4H polytype of SiC containing 10^17.8 Al dopant atoms/cm³ after 2000 °C growth in a 10^−1 bar hydrogen ambient with anion share 1 followed by annealing at 1200 °C / VASP (PBEsol with hybrid band edges) (remark: hydrogen from H2 or its compound with the anion, whichever gives it the lower chemical potential) / log10 of the holes per cm³: 15.75 / acceptor level: 0.354 eV / supersaturation: -1.64 eV
IrSbTe (No. 198) / r2SCAN / density: 10.94 g/cm³ / energy above competing phases: -89 meV/atom / cohesive energy: 4.46 eV/atom; vs measured: density = 11.2 g/cm³ (pyrite type, 298 K, ordered, X-ray density)